Simulation summary

formula & space group & method & net spin moment [μ_B/atom] \\
\hline
PtAu$_{2}$ZrO$_{5}$ & P4mm, tetragonal & r2SCAN meta-GGA & 0.00 \\
copper(II) gallate & Pmma, orthorhombic & r2SCAN+U & 0.00 \\
Na3FeAs2 & Ibam & r2SCAN meta-GGA & 0.00 \\
HfBe$_{2}$B$_{10}$ & Cmce, orthorhombic & r2SCAN meta-GGA & 0.00 \\